According to DFT (PBEsol), KZnHgGaSe4 (I-4, no. 82) (remark: doubtful: the cell and its end members may not have kept one structure) has a KZn2GaSe4–KHg2GaSe4 mixing energy (I-4 endmembers as reference) of 0.155 meV per atom.